compound & case & theory & remark & minimum B-Rh distance [Å] & Bader charge of the B solute [e] & extra boundary-normal displacement of the grains compared with the clean boundary (positive = expansion) [Å] \\
\hline
B at the Σ5 (210)[001] symmetric tilt grain boundary in fcc Rh & interstitial, 6.19 solute atoms per nm² & DFT (r2SCAN) & the solute changed the boundary's structure & 2.15 & 0.14 & 0.16 \\